Computed values

With DFT-PBE, we obtain for the (10-10) surface of ZrV2N3 in P-3m1 (7.8 Å film) (remark: doubtful: it includes the strain energy of another functional's geometry) a surface formation energy of 1.83 J m⁻². With DFT-PBE, we obtain for the (010) surface of PdNiSi2 in Pmn21 (10.7 Å film) a surface formation energy of 1.71 J m⁻². With optB88-vdW, we obtain for the (100) surface plane of MnP-type NiSi in No. 62 (t_film = 10.3 Å) a surface formation energy of 2.31 J m⁻². With DFT-PBE, we obtain for the (10-10) surface of Cd6S3TeSe2 in P31m (19.5 Å film) a surface formation energy of 0.23 J m⁻². With DFT-r2SCAN, we obtain for the (110) surface plane of CaBrCl in No. 10 (t_film = 14.2 Å) a surface formation energy of 0.32 J m⁻². With PET-OMat-S (machine-learned potential), we obtain for the (001) surface of B20 CoGe in P213 (4.6 Å film) a surface formation energy of 1.24 J m⁻². Calculations on the (001) surface plane of rock-salt MgS (t_film = 13.1 Å) with DFT-PBE yield a surface formation energy of 0.40 J m⁻². With PET-MAD-S 1.6 (machine-learned potential), we obtain for the (11-20) surface plane of ZrBeB in No. 187 (t_film = 6.8 Å) a surface formation energy of 2.92 J m⁻². Calculations on the (010) surface plane of CoVSi in No. 62 (t_film = 7.0 Å) with MACE-MPA-0 (machine-learned potential) yield a surface formation energy of 2.70 J m⁻². Calculations on the (10-10) surface of wurtzite CdTe in P63mc (16.2 Å film) with Stillinger-Weber (force field) yield a surface formation energy of 0.48 J m⁻². With MACE-MPA-0 (machine-learned potential), we obtain for the (0001) surface plane of AlGaO3 in No. 148 (t_film = 8.8 Å) a surface formation energy of 1.00 J m⁻². Calculations on the (001) surface of TiGe2O6 in C2 (11.7 Å film) with DFT-PBE yield a surface formation energy of 0.66 J m⁻². Calculations on the (0001) surface plane of Te-I (t_film = 4.0 Å) with PET-OMat-S (machine-learned potential) yield a surface formation energy of 0.31 J m⁻². Calculations on the (100) surface plane of WGeSi in No. 107 (t_film = 9.9 Å) with WC (remark: doubtful: it includes the strain energy of another functional's geometry) yield a surface formation energy of 2.54 J m⁻². Calculations on the (010) surface of MgZn3O4 in Amm2 (7.9 Å film) with MACE-MPA-0+D3(BJ) (machine-learned potential) yield a surface formation energy of 2.62 J m⁻². With DFT-PBEsol, we obtain for the (11-20) surface of NbCu in P63/mmc (8.0 Å film) a surface formation energy of 1.09 J m⁻². Calculations on the (010) surface plane of ordered Sn0.5Ge0.5O2 in No. 65 (t_film = 13.3 Å) with DFT-r2SCAN (remark: doubtful: it includes the strain energy of another functional's geometry) yield a surface formation energy of 1.27 J m⁻². Calculations on the (010) surface plane of WCoP in No. 62 (t_film = 7.5 Å) with DFT-PBE yield a surface formation energy of 2.49 J m⁻². With DFT-r2SCAN, we obtain for the (001) surface plane of stishovite (SiO2) in No. 136 (t_film = 8.1 Å) a surface formation energy of 2.81 J m⁻². Experimentally, SiO2 (amorphous) has a mean surface energy of 0.26 J/m² (296 K, total surface energy (enthalpy), heat of solution). With SevenNet-l3i5 (machine-learned potential), we obtain for the (111) surface plane of In3La in No. 221 (t_film = 10.9 Å) a surface formation energy of 0.43 J m⁻². Calculations on the (11-20) surface plane of WC-type MoP (t_film = 8.0 Å) with DFT (LDA) yield a surface formation energy of 2.89 J m⁻². With DFT-PBE, we obtain for the (100) surface of MoGeSi in I4mm (11.5 Å film) a surface formation energy of 2.23 J m⁻². Calculations on the (111) surface plane of bcc In (t_film = 9.9 Å) with DFT-PBE (remark: doubtful) yield a surface formation energy of 0.29 J m⁻². As measured, In (I4/mmm) has a mean surface energy of 0.674 J/m² (high temperature, near melting point). Calculations on the (010) surface plane of PbTe in No. 194 (t_film = 11.6 Å) with revTPSS (remark: doubtful: it includes the strain energy of another functional's geometry) yield a surface formation energy of 0.29 J m⁻².